First-principles data

## theta-Al<sub>2</sub>O<sub>3</sub> [C2/m], vacancy–silicon defect pair (V<sub>O</sub>–Si<sub>Al</sub>), charge 0, at a 3-fold site of O, C1 symmetry, atom: the defect's Si, with 3 O and 1 Al as neighbours
PBEsol at r2SCAN's lattice results
Einstein frequency along the stiffest axis (all other atoms fixed): 521 1/cm

## rhombohedral LaAlO3 [R-3c], Si on Al's site next to a vacancy of La, charge -2, C1 symmetry, atom: the defect's Si, with 6 O as neighbours
PBEsol at r2SCAN's lattice results
Einstein frequency along the stiffest axis (all other atoms fixed): 480 1/cm

## zincblende GaAs, gallium–carbon defect pair (Ga<sub>As</sub>–C<sub>As</sub>), charge +1, Cs symmetry, atom: the defect's C, with 4 Ga as neighbours
r²SCAN results
remark: the structure may be metastable in r2SCAN; the ground state's spin is unsure
Einstein frequency along the stiffest axis (all other atoms fixed): 557 1/cm
Einstein wavenumber along the intermediate principal axis (all other atoms fixed): 551 1/cm
lowest principal Einstein frequency of the atom with the rest of the lattice held fixed: 526 1/cm